Computed values

Zr2PbGeS6Se2 [Cm, No. 8]
functional: r2SCAN+D3(BJ)
softest optical mode frequency at q = 0 (negative if unstable): 31.00 cm-1

BClBrI [P21/m, No. 11]
functional: rVV10
softest optical mode frequency at q = 0 (negative if unstable): 24.27 cm-1

MgBi2Te4 [R-3m, No. 166], +2.4% shear strain between [0001] and [1-100]
functional: r2SCAN+D3(BJ)
softest optical mode frequency at q = 0 (negative if unstable): 26.95 cm-1

In2GaAlP4 [Pm], -1% uniaxial strain along [010]
functional: DFT-r2SCAN
softest optical mode frequency at q = 0 (negative if unstable): 56.31 cm-1

VSeCl [C2/m, No. 12]
functional: r2SCAN+D3(BJ)
remark: doubtful: it relaxed to a cell whose proportions differ from the given one's by over 8%
softest optical mode frequency at q = 0 (negative if unstable): 104.5 cm-1

Cs2LiAlCl6 [Fm-3m, No. 225], +2.25% biaxial strain in the (111) plane
functional: DFT-r2SCAN
softest optical mode frequency at q = 0 (negative if unstable): -52.66 cm-1

ordered In0.4Al0.6P [R3m, No. 160]
functional: DFT-r2SCAN
softest optical mode frequency at q = 0 (negative if unstable): 45.89 cm-1
κph(300 K) perpendicular to the c axis: 42.02 W m⁻¹ K⁻¹

CsNdO2 [R-3m, No. 166]
functional: vdW-DF2
softest optical mode frequency at q = 0 (negative if unstable): 46.43 cm-1

FrRb3Br4 [Cmmm, No. 65]
functional: DFT-HSE06
softest optical mode frequency at q = 0 (negative if unstable): 28.53 cm-1

NiAs-type baria [P63/mmc, No. 194], +1.2% uniaxial strain along [1-100]
functional: SG4
softest optical mode frequency at q = 0 (negative if unstable): 79.77 cm-1
average high-frequency dielectric constant: 4.680
orientationally averaged refractive index in the long-wavelength limit: 2.163
experiment: unstrained BaO (Fm-3m): refractive index 1.98 (at 589 nm, made by fusion); unstrained BaO (rock-salt, Fm-3m): electronic permittivity 3.8

AlB2-type titanium diboride [P6/mmm, No. 191], +2.4% biaxial strain in the (10-10) plane, other dimensions held
functional: DFT-HSE06
softest optical mode frequency at q = 0 (negative if unstable): 486.3 cm-1

Pb2TiF8 [C2/m, No. 12]
functional: DFT (LDA)
softest optical mode frequency at q = 0 (negative if unstable): 64.44 cm-1

CsRb2YI6 [R3, No. 146]
functional: PET-MAD-S 1.6+D3(BJ) (machine-learned potential)
softest optical mode frequency at q = 0 (negative if unstable): 25.16 cm-1

Cd2AsI [I-42d, No. 122], at 3 GPa
functional: CAM-B3LYP
softest optical mode frequency at q = 0 (negative if unstable): 28.44 cm-1

ordered Sc0.5In0.5N [Pmm2, No. 25]
functional: DFT-PBEsol
softest optical mode frequency at q = 0 (negative if unstable): 94.81 cm-1
average high-frequency dielectric constant: 9.562
direction-averaged lattice contribution to the thermal conductivity at 300 K: 10.16 W m⁻¹ K⁻¹
isotopically pure lattice thermal conductivity κ_pure at 300 K, averaged over x, y and z: 10.17 W m⁻¹ K⁻¹
orientationally averaged refractive index in the long-wavelength limit: 3.092

BeZn3Se4 [P3m1, No. 156]
functional: DFT-PBEsol
softest optical mode frequency at q = 0 (negative if unstable): 44.88 cm-1
direction-averaged lattice contribution to the thermal conductivity at 300 K: 14.66 W m⁻¹ K⁻¹
κph(300 K) perpendicular to the c axis: 15.89 W m⁻¹ K⁻¹
lattice thermal conductivity κL along c at 300 K: 12.21 W m⁻¹ K⁻¹
isotopically pure lattice thermal conductivity κ_pure at 300 K, averaged over x, y and z: 15.40 W m⁻¹ K⁻¹